First-principles data

PBEsol ΔSCF on r2SCAN+rVV10 geometries gives an F atom (bonded to Mo; F-Mo 1.85 Å) of intact adsorbed MoF6 on NiAl(110) (clean surface) (coverage 1.08 × 10¹⁴ cm⁻²) (remark: not checked against measurements; partly dissociated, with a bond stretched by over 18%) a F 1s core-electron binding energy shift (ΔCEBE) relative to F bound to Mo in an isolated MoF$_{6}$ molecule once the adsorbate-free substrate's work function is added of -4.30 eV.

HSE06 ΔSCF on r2SCAN+rVV10 geometries gives an F atom (bonded to Xe) of intact adsorbed XeF2 on amorphous Al$_{2}$O$_{3}$ with 7.2 F atoms/nm² (coverage 0.90 × 10¹⁴ cm⁻²) (remark: not checked against measurements; one small patch, and a learned potential made the glass; the surface is metastable, as it has a lower form; at best metastable, as a reacted form is lower; less sure, as electrons probably drifted into a level that the hole pulls down) a F 1s core-electron binding energy shift (ΔCEBE) relative to F bound to Xe in an isolated XeF$_{2}$ molecule of 1.02 eV.

RPBE ΔSCF on r2SCAN+rVV10 geometries predicts that an F atom (in a molecule with no bond to the surface; bonded to Cl; F-Cl 1.66 Å) of intact adsorbed ClF3 on Ir(111) slab with a p(2×2) array of O adatoms in threefold fcc positions (¼ monolayer) (coverage 0.98 × 10¹⁴ cm⁻²) (remark: not checked against measurements; partly dissociated, with a bond stretched by over 18%; at best metastable, as a reacted form is lower; a charge-transfer final state, so the main line may lie higher) has a F 1s BE shift (adsorbate-free surface's work function added, ref. Cl-bound F in ClF$_{3}$ gas, 1.71 Å from its non-H neighbor) of -2.94 eV.

HSE06 ΔSCF on r2SCAN+rVV10 geometries gives an F atom (bonded to Si) of intact adsorbed SiF4 on HfO$_{2}$ (amorphous, 6.7 surface OH per nm²) (coverage 0.84 × 10¹⁴ cm⁻²) (remark: not checked against measurements; one small patch, and a learned potential made the glass) a F 1s core-electron binding energy shift (ΔCEBE) relative to F bound to Si in an isolated SiF$_{4}$ molecule of -4.75 eV.